DFT results

[r2SCAN+rVV10] Os(0001) on NiSi(210) (MnP structure): interfacial distance = 1.78 angstrom
[r2SCAN+rVV10] β-silicon nitride-structured Si3N4 (10−10) with a Pd (001) overlayer: interfacial distance = 1.79 angstrom
[r2SCAN+rVV10] TiN(001) on Mo2C(101) (ζ-Fe2N structure): interfacial distance = 1.93 angstrom
[r2SCAN+rVV10] Ta(110) on In2O3(01−12) (corundum structure) (remark: the interface didn't stay intact): interfacial distance = 1.14 angstrom
[r2SCAN+rVV10] Sr-terminated SrSnO3 (010) with a Pd (001) overlayer: interfacial distance = 2.34 angstrom
[r2SCAN+rVV10] Au(001) on BaF2(111) (fluorite structure): interfacial distance = 2.59 angstrom
[r2SCAN+rVV10] HfSi2 (101) with a Nb (110) overlayer: interfacial distance = 1.69 angstrom
[r2SCAN+rVV10] Ta2O5 (110) with a Ni (111) overlayer: interfacial distance = 1.80 angstrom
[r2SCAN+rVV10] ZrO2-terminated BaZrO3 (001) with an Al3Sc (111) overlayer: interfacial distance = 2.24 angstrom
[r2SCAN+rVV10] Y2SiO5 (−111) with a Rh (111) overlayer: interfacial distance = 2.07 angstrom
[r2SCAN+rVV10] Pt(111) on ZrO2(−111) (baddeleyite structure): interfacial distance = 1.64 angstrom
[r2SCAN+rVV10] Ta(110) on Al2O3(0001) (corundum structure): interfacial distance = 2.11 angstrom
[r2SCAN+rVV10] Ta2O5 (100) with an In (101) overlayer: interfacial distance = 2.45 angstrom
[r2SCAN+rVV10] LiTaO3 (10−10) with a Fe (110) overlayer: interfacial distance = 1.59 angstrom
[r2SCAN+rVV10] Mg(0001) on AlN(11−20) (wurtzite structure): interfacial distance = 1.97 angstrom
[r2SCAN+rVV10] La2SiO5 (100) with a TiN (001) overlayer: interfacial distance = 2.15 angstrom
[r2SCAN+rVV10] V-terminated V2AlC (0001) with a La (111) overlayer: interfacial distance = 2.64 angstrom
[r2SCAN+rVV10] BaO (110) with an Ir (111) overlayer: interfacial distance = 2.17 angstrom
[r2SCAN+rVV10] BeAl2O4 (100) with a Sn (100) overlayer: interfacial distance = 2.22 angstrom
[r2SCAN+rVV10] MoB (112) with a Cr (110) overlayer: interfacial distance = 1.79 angstrom
[r2SCAN+rVV10] LiNbO3 (11−20) with a Sb (0001) overlayer: interfacial distance = 2.54 angstrom
[r2SCAN+rVV10] SrMoO4 (001) with a Sr (001) overlayer: interfacial distance = 1.68 angstrom
[r2SCAN+rVV10] Sr-terminated SrZrO3 (101) with a Nb (110) overlayer: interfacial distance = 2.46 angstrom
[r2SCAN+rVV10] Zr-terminated SrZrO3 (010) with a Cr (110) overlayer: interfacial distance = 1.57 angstrom
[r2SCAN+rVV10] 4H-structured SiC (11−20) with an Au (111) overlayer: interfacial distance = 2.09 angstrom
[r2SCAN+rVV10] CoSi (001) with an Al (111) overlayer: interfacial distance = 1.88 angstrom
[r2SCAN+rVV10] Y-terminated YB2 (0001) with a TiN (001) overlayer: interfacial distance = 2.56 angstrom
[r2SCAN+rVV10] LaAlO3 (10−14) with an Au (111) overlayer: interfacial distance = 2.23 angstrom
[r2SCAN+rVV10] Rh(111) on In2O3(110) (bixbyite structure): interfacial distance = 1.78 angstrom
[r2SCAN+rVV10] NaF (001) with an In (101) overlayer: interfacial distance = 2.95 angstrom
[r2SCAN+rVV10] Nb2C (0001) with a Ti (0001) overlayer: interfacial distance = 2.44 angstrom
[r2SCAN+rVV10] β-gallia-structured Ga2O3 (010) with an Ir (111) overlayer: interfacial distance = 2.04 angstrom